Simulation summary

half-Heusler IrMnSb (space group F-43m, cubic) | DFT-PBE | net spin moment 1.04 Bohr magnetons per atom; vs measured: saturation moment per atom = 1.27 μB (C1_b half-Heusler)